Simulation summary

HSE06+D3 gives Ga₂ZnS₄ (P-3m1, trigonal) a calculated band gap of 1.64 eV.